1. BeAl₃SiAs₅ [P2]: HSE06 calculated band gap 0.86 eV
2. MgNi₁₈In₄SnN₆ [C2/m]: r2SCAN calculated band gap 0.00 eV
3. Tl₂Ba₃Mo₃Re₂O₂₀ [I4₁/a]: HSE06 calculated band gap 3.76 eV
4. MgNbIrZn [F-43m]: r2SCAN calculated band gap 0.18 eV
5. Cs₆CaV₂O₈Te [P-3m1]: an optimally tuned hybrid with spin-orbit coupling calculated band gap 3.94 eV
6. AlTe [P63/mmc]: HSE06 with spin-orbit coupling calculated band gap 1.38 eV
7. YBi₆Te₅ [P-3m1]: r2SCAN+D4 calculated band gap 0.00 eV
8. Ba2CdSeO6 [Fm-3m]: DD-RSH-CAM with spin-orbit coupling calculated band gap 2.79 eV
9. Rb₄V₂O₇ [C2/m]: evGW0 calculated band gap 6.68 eV
10. CaCd₃S₄ [Pm-3m]: r2SCAN calculated band gap 0.67 eV
11. Zr₄V₂W₃Re₃ [R-3m]: r2SCAN calculated band gap 0.00 eV
12. Er₆PdCl₁₀ [P-1]: r2SCAN+rVV10 (remark: 4f levels left out) calculated band gap 0.46 eV
13. Cs₂TlBiO₃ [P2₁3]: HSE06 calculated band gap 2.71 eV
14. Nb₃V₉Au₆C₈ [P3]: r2SCAN calculated band gap 0.00 eV
15. Na₃AgSn₂S₆ [C2/m]: r2SCAN+rVV10 calculated band gap 1.13 eV
16. AlB₁₂C₆N₁₀ [Amm2]: r2SCAN calculated band gap 0.00 eV
17. Zr₄Ti₂TaMoSe₁₆ [C2/m]: r2SCAN+rVV10 calculated band gap 0.08 eV
18. Ba₃B₂Te₆ [R-3c]: HSE06 calculated band gap 2.43 eV
19. CdZn₂BeTe₄ [Pmn2₁]: G0W0 with spin-orbit coupling calculated band gap 2.59 eV
20. BaSrBiInSeS4 [Cmc21]: HSE06 calculated band gap 2.36 eV
21. SrSn3Nb8O24 [P1]: HSE06 calculated band gap 2.66 eV
22. Sr₅Te₂S₃ [R-3m]: HSE06 calculated band gap 2.36 eV
23. K₂Li₂Zn₃S₅ [I-4]: DD-RSH-CAM with spin-orbit coupling calculated band gap 4.80 eV
24. NbRuW₁₇S₃₅ [P3m1]: HSE06 calculated band gap 0.44 eV